Computed values

When a (010)-oriented surface of Ba7B4Se13 (C2/c, no. 15) is calculated with r2SCAN+rVV10, the γ_surf is 0.32 J m⁻².

We ran r2SCAN on a (010)-oriented surface of In5As3S3 (Pmm2, no. 25) and found that its γ_surf is 0.55 J m⁻².